Computed values

C14H14AgClN4O6 (C2/c) / r²SCAN+rVV10 / volume: 9.4 Å³/atom
Na3Rh2PuS6 (C2/m) / r2SCAN / hole mass (along b): 2.6 m_e / hole mass (along a): 3.2 m_e / hole mass (normal to the ab plane): 46 m_e
SrYMg2Au4 (R-3m) / r2SCAN / nearest neighbours (Mg–Au): 2.79 Å / nearest neighbours (Y–Au): 2.92 Å / nearest neighbours (Sr–Au): 3.30 Å
BaScIO6 (P312) / r2SCAN / mean Bader basin volume (Ba): 26.1 Å³ / mean Bader basin volume (Sc): 8.6 Å³ / mean Bader basin volume (I): 8.5 Å³ / mean Bader basin volume (O): 16.4 Å³
LaRhPtIn (P-6m2) / r2SCAN / nearest neighbours (Rh–In): 2.73 Å / nearest neighbours (Pt–In): 2.76 Å / nearest neighbours (La–Rh): 3.10 Å / nearest neighbours (La–Pt): 3.11 Å
Sc4ZrAl2 (R-3m) / r2SCAN / plasma frequency: 1.91 eV / rms Fermi velocity: 1.80 ×10⁵ m/s / resistivity times mean free path: 26.4 ×10⁻¹⁶ Ω m² / lowest plasma frequency: 1.72 eV / highest plasma frequency: 2.00 eV / resistivity times mean free path along best axis: 23.3 ×10⁻¹⁶ Ω m²
Ca2In3Sn4 (C2/m) / r2SCAN / states at Fermi level with spin-orbit coupling: 0.37 per eV per atom
Ti2MnNiPt2Ga2 (P-4m2) / r2SCAN / bulk modulus: 155 GPa
Dy2Co12P7 (P-6) / r2SCAN / resistivity times mean free path along worst axis: 51.7 ×10⁻¹⁶ Ω m² / spin polarisation of current: 72 %
YPd7As2 (I4/mmm) / r2SCAN / mean Bader charge (Y): 1.76 e / mean Bader charge (Pd): -0.29 e / mean Bader charge (As): 0.13 e
MgSe (Pmmn) / r²SCAN+rVV10 / elastic constant (C44): 12.9 GPa / elastic constant (C55): 14.7 GPa / elastic constant (C66): 11.6 GPa
Pd6Cu5Te (Immm) / r2SCAN / states at Fermi level with spin-orbit coupling: 0.32 per eV per atom
Zr2ZnSb3 (P-4m2) / r2SCAN / volume: 22.6 Å³/atom
Ag2CrO4 (Fddd) / r²SCAN shifted to the HSE06 gap / computed onset above band gap: 0.01 eV / onset of direct absorption at 10 per μm: 2.45 eV / direct absorption at 589 nm: 5.4 per μm / efficiency of an ideal solar cell 0.5 μm thick by direct absorption: 28.7 %
Heusler LiNi2Ge / r2SCAN / energy of formation: -0.32 eV/atom
ordered Cs0.5Rb0.5ReO4 (R-3m) / r2SCAN / distance to the next valence band: 0.00 eV
Ba3CaAm2O9 (P-3m1) / r2SCAN / mean electron mass: 21.00 m_e
FeBrCl2 (Imma) / r²SCAN+U+rVV10 / Curie Weiss temperature: -104 K
ZnO2 (Pa-3) / r²SCAN shifted to the HSE06 gap / refractive index at long wavelengths: 1.86 / electronic permittivity: 3.48 / refractive index at 589 nm: 1.89 / Abbe number: 44 / onset of direct absorption at 1 per μm: 4.69 eV / computed onset above band gap: 0.22 eV
YBi2FeO6 (R3) / r²SCAN+U / bulk over shear modulus: 3.02 / longitudinal sound speed: 3.87 km/s / transverse sound speed: 1.85 km/s / mean sound speed: 2.08 km/s / Debye temperature: 256 K / minimum lattice thermal conductivity: 0.72 W/(m K)
ordered Sc3CSe0.5S1.5 (C2/m) / r2SCAN / elastic constant (C46): -6.3 GPa
Ca3Ag3P (Cmcm) / r2SCAN / volume: 24.5 Å³/atom
K2YInCl6 (R3) / r²SCAN+rVV10 / electron density of states mass: 5.5 m_e / effective density of conduction states at 300 K: 3.2e+20 per cm³ / distance to the next conduction band: 0.15 eV / hole mass: 2.0 m_e / hole density of states mass: 2.1 m_e / effective density of valence states at 300 K: 7.5e+19 per cm³
RbSrRhF6 (Imma) / r2SCAN / electron mass (along a): 0.93 m_e / electron mass (along c): 5.8 m_e / electron mass (along b): 8.7 m_e